Simulation summary

formula; space group; system; functional; remark; formation energy with Fermi level at valence band top (charge 0) [eV]; formation energy with Fermi level in mid gap [eV]
rhombohedral BaTiO3; R3m; Sn on Ti's site, in the growth that favours it most, with chemical potentials relative to the elements of 0 eV for Sn and -4.72 eV for Ti; r2SCAN with HSE06 band edges; not checked against measurements; 0.06; 0.06